Simulation summary

tetragonal Co1 Ir2 Ta1 (I-4m2) was studied in rMS-RPBEl, where its ΔH_f equals -0.40 eV per atom. tetragonal Co1 Ni1 Ru2 Y8 (P422) was studied in DFT (PBEsol), where its ΔH_f equals -0.22 eV per atom. Within r2SCAN+SOC, monoclinic As4 Mo1 Ta3 (C2) is found to have a ΔH_f of -0.52 eV per atom. monoclinic Hg2 Pb4 S1 Se4 Te1 (Cm) was studied in HSE06 hybrid DFT, where its ΔH_f equals -0.37 eV per atom. tetragonal Al5 P3 Sb2 (I-4m2) was studied in r2SCAN meta-GGA, where its ΔH_f equals -0.48 eV per atom. monoclinic Ca4 Ga2 Ni3 Pt1 (Cm) was studied in r2SCAN meta-GGA, where its ΔH_f equals -0.51 eV per atom. cubic Ag1 Pd1 Sc2 (Fm-3m) was studied in r2SCAN+rVV10, where its ΔH_f equals -0.59 eV per atom. Within r2SCAN meta-GGA, Na3LuF6 (R3) is found to have a ΔH_f of -3.52 eV per atom. monoclinic Cu2 Ir1 (C2/m) was studied in r2SCAN meta-GGA, where its ΔH_f equals 0.17 eV per atom. Within OFR2, tetragonal Hf2 Mo1 (I4/mmm) is found to have a ΔH_f of -0.01 eV per atom. triclinic Be3 Cd2 S4 Se2 Zn1 (P1) was studied in HSE06 hybrid DFT, where its ΔH_f equals -0.94 eV per atom. Within r2SCAN meta-GGA, hexagonal C2 S1 V4 Zn1 (P-6m2) is found to have a ΔH_f of -0.67 eV per atom. orthorhombic B3 C1 Nb2 Zr2 (Cmmm) was studied in DFT (PBEsol), where its ΔH_f equals -0.64 eV per atom. trigonal C1 N2 Ta2 Ti1 (P-3m1) was studied in r2SCAN+SOC, where its ΔH_f equals -1.24 eV per atom. Sc2C (P63mc) was studied in HSE06 hybrid DFT (remark: doubtful: it includes the strain energy of another functional's geometry), where its ΔH_f equals -0.59 eV per atom. trigonal Cs1 P2 Rb1 Zn2 (P-3m1) was studied in SevenNet-0 (machine-learned potential), where its ΔH_f equals -0.44 eV per atom. Within DFT (PBEsol), pirquitasite (Ag2ZnSnS4) (I-4) is found to have a ΔH_f of -0.41 eV per atom. Within optB86b-vdW, trigonal Mo1 Nb3 S5 Se3 (P3m1) (remark: doubtful: it includes the strain energy of another functional's geometry) is found to have a ΔH_f of -1.03 eV per atom. Within DFT-LDA, KInCl2 (R-3m) (remark: doubtful: it relaxed to a cell whose proportions differ from the given one's by over 8%) is found to have a ΔH_f of -1.26 eV per atom. Hf4AgGa (I422) was studied in PET-MAD-S 1.6 (machine-learned potential), where its ΔH_f equals -0.22 eV per atom. triclinic Ag1 Cd1 Cu1 S2 Se2 Sn1 (P1) was studied in PET-OMat-S (machine-learned potential), where its ΔH_f equals -0.37 eV per atom. rhombohedral As2 Ir1 Li1 O6 (R3) was studied in TM (remark: doubtful: it relaxed to a cell whose proportions differ from the given one's by over 8%), where its ΔH_f equals -1.20 eV per atom. SrZn2Bi2 (P-3m1) was studied in PET-MAD-S 1.6 (machine-learned potential), where its ΔH_f equals -0.44 eV per atom. Experiment gives Co2 Si1 (Pnma) a formation enthalpy of -115 kJ/mol (298 K). Within PET-OMat-S (machine-learned potential), hexagonal Co2 Si1 (P-62m) is found to have a ΔH_f of -0.35 eV per atom.